DFT results

1. monoclinic TlSeO$_{2}$F (P2$_{1}$/m): PBEsol E$_{form}$ -1.15 eV per atom
2. monoclinic Mg$_{3}$Zn$_{3}$S$_{4}$Se$_{2}$ (Cm): PBEsol E$_{form}$ -1.05 eV per atom
3. orthorhombic Au$_{3}$AgSn$_{2}$ (Cmcm): vdW-DF3-opt2 (remark: doubtful: it includes the strain energy of another functional's geometry) E$_{form}$ -0.07 eV per atom
4. orthorhombic Pt$_{6}$AuCu$_{5}$ (Immm): r2SCAN+SOC (remark: doubtful: it includes the strain energy of another functional's geometry) E$_{form}$ -0.10 eV per atom
5. Zr3B4 (Immm): HSE06 (remark: doubtful: it includes the strain energy of another functional's geometry) E$_{form}$ -0.91 eV per atom
6. tetragonal SrIr$_{2}$Si$_{2}$ (I4/mmm): r2SCAN E$_{form}$ -0.96 eV per atom
7. monoclinic Sn$_{2}$Pb$_{3}$Se$_{5}$S (C2/m): PET-MAD-S 1.6 (machine-learned potential) E$_{form}$ -0.51 eV per atom
8. trigonal Ca$_{2}$NiC$_{2}$ (P-3m1): r2SCAN E$_{form}$ -0.23 eV per atom
9. tetragonal Zr$_{2}$Nb$_{2}$CN (P4mm): r2SCAN E$_{form}$ -0.72 eV per atom
10. Ti6Si2C (P-62m): MS-PBEl E$_{form}$ -0.65 eV per atom
11. orthorhombic LaPtGe$_{2}$ (Cmcm): PBEsol E$_{form}$ -0.98 eV per atom
12. tetragonal Sc$_{2}$HfIn$_{3}$ (P4/mmm): HSE06 (remark: doubtful: it includes the strain energy of another functional's geometry) E$_{form}$ -0.41 eV per atom
13. monoclinic Pd$_{5}$Se$_{2}$ (C2/c): r2SCAN+SOC (remark: doubtful: it includes the strain energy of another functional's geometry) E$_{form}$ -0.20 eV per atom
14. tetragonal Co$_{4}$Cu (I4/m): HSE06 (remark: doubtful: it includes the strain energy of another functional's geometry) E$_{form}$ 0.01 eV per atom
15. cubic V$_{6}$RhNi (Pm-3): HSE06 E$_{form}$ -0.28 eV per atom
16. tetragonal LaCu$_{2}$P$_{2}$ (P4/nmm): r2SCAN+SOC (remark: doubtful: it includes the strain energy of another functional's geometry) E$_{form}$ -0.81 eV per atom
17. orthorhombic La$_{3}$Pt$_{3}$P$_{2}$ (Cmcm): r2SCAN E$_{form}$ -1.39 eV per atom
18. trigonal Ga$_{5}$AlN$_{3}$As$_{3}$ (P31m): r2SCAN E$_{form}$ -0.26 eV per atom
19. rhombohedral SiSb$_{2}$Te$_{4}$ (R-3m): LDA (remark: doubtful: it includes the strain energy of another functional's geometry) E$_{form}$ -0.02 eV per atom
20. orthorhombic Cs$_{3}$RbPt$_{2}$Bi$_{4}$ (Amm2): PBEsol E$_{form}$ -0.36 eV per atom
21. tetragonal In$_{2}$AsSb (P4/nmm): r2SCAN+D3(BJ) E$_{form}$ -0.06 eV per atom
22. orthorhombic NbGeTe$_{4}$ (Cmc2$_{1}$): HSE06+D3(BJ) (remark: doubtful: it includes the strain energy of another functional's geometry) E$_{form}$ -0.27 eV per atom
23. monoclinic HfTi$_{2}$Si$_{3}$ (C2): SevenNet-0 (machine-learned potential) E$_{form}$ -0.81 eV per atom
24. MgSc5Cu4Ni2 (Cm): PBEsol E$_{form}$ -0.31 eV per atom